DFT results

At the r²SCAN+rVV10 level, LiReO2F4 (P-421m) shows a mass density of 5.29 g/cm³, an energy above the convex hull of competing phases of -31 meV per atom and an energy of cohesion of 4.81 eV/atom.